molybdenum mononitride (space group Pnma, orthorhombic), Sn at the N position by DFT (r2SCAN) (remark: not checked against measurements; the perfect host can distort, which makes this less sure) → solution energy of Sn relative to bulk Sn and N2 9.50 eV
Ru interstitial in a-SrTiO3, charge 0 e, most stable site in each amorphous cell, cell-averaged by DFT (r2SCAN) (remark: not checked against measurements; a learned potential made the glass) → solution energy relative to bulk Ru 2.60 eV, solution energy referenced to the isolated Ru atom -3.67 eV
NiAl (space group Pm-3m), Sc on Al's site by optB86b-vdW on r²SCAN geometries (remark: not checked against measurements) → solution energy of Sc relative to bulk Sc and bulk Al 0.42 eV
an extra Ni atom in amorphous InGaZnO4, charge +3, Fermi level at mid-gap, mean over cells' lowest sites by DFT (r2SCAN) (remark: not checked against measurements; a learned potential made the glass) → solution energy relative to bulk Ni -1.16 eV, solution energy referenced to the isolated Ni atom -5.75 eV
tantalum hemicarbide (space group P-3m1, trigonal), N bound to the C vacancy, N coordination: 6 Ta, incl. E_f(V_C) vs. elemental C, N source: N2 gas by RPBE on rescaled r²SCAN geometries (remark: not checked against measurements) → energy of solution ΔE_sol (ZPE not included) -0.36 eV, ZPE-corrected solution energy (ZPE from r2SCAN) -0.33 eV
amorphous Hf2Si2O5N2, one triplet O2 molecule, at one cell's lowest site, centred 2.46 Å from the nearest atom of the undisturbed glass, closest contact O to O 2.52 Å by r²SCAN on r²SCAN+rVV10 geometries (remark: not checked against measurements; a learned potential made the glass; the search can miss sites where the gas takes an electron or reacts) → insertion energy (from the gas phase, negative when bound) 0.91 eV
Zr2Al2O7 in non-crystalline form, one Ne atom, site of lowest insertion energy in one supercell, nearest atom of the unperturbed glass 2.55 Å from its center, tightest contact Ne–O 2.59 Å by r²SCAN+rVV10 (remark: not checked against measurements; a learned potential made the glass) → insertion energy (from the gas phase, negative when bound) 0.12 eV, zero-point vibrational energy (ZPVE) correction to the solution energy 0.03 eV
palladium (space group Fm-3m, cubic), interstitial He atom, ground-state site, source gas: He by r²SCAN+rVV10 on rescaled r²SCAN geometries (remark: not checked against measurements; run without spin, though r2SCAN would give the crystal moments) → energy of solution ΔE_sol (ZPE not included) 3.71 eV, ZPE-corrected solution energy (ZPE from r2SCAN) 3.80 eV